First-principles data

Al on a lattice site complexed with a C interstitial defect (Al$_{Si}$–C$_{i}$) in silicon (charge 0, spin 1/2, about C2v symmetry, nucleus: Si with 4 Si at 2.34 to 2.36 Å, 5.26 Å from the atom with the most spin, mean of 4 alike) was studied in HSE06 (remark: the isotropic part lacks core polarization), where its smallest-magnitude principal value of the ²⁹Si hyperfine tensor equals -9.91 MHz, its median-magnitude eigenvalue of A(²⁹Si) equals -10.2 MHz and its largest-magnitude principal value of the ²⁹Si hyperfine tensor equals -14.4 MHz.